First-principles data

beta-Ga2O3 (C2/m), Ti on Ga's site next to interstitial O, charge 0, spin 1/2, on the Ga site with 6 O at a mean 2.00 Å, about C1 symmetry, nucleus: Ga with 5 O at 1.85 to 2.01 Å, 2.01 Å from the atom with the most spin by DD-PBE0 on HSE06 geometries (remark: this charge is never the stable one) → ⁶⁹Ga quadrupole coupling constant 21.6 MHz, local spin population from Voronoi analysis -0.010 electrons
alpha-gallium nitride, manganese–fluorine complex ($\mathrm{Mn_{Ga}}$–$\mathrm{F_{i}}$), charge 0, spin 3/2, about Cs symmetry, nucleus: Ga with 4 N at 1.94 to 1.98 Å, 3.22 Å from the atom with the most spin by r2SCAN on HSE06 geometries → ⁶⁹Ga quadrupole coupling constant 8.60 MHz, local spin population from Voronoi analysis 0.011 electrons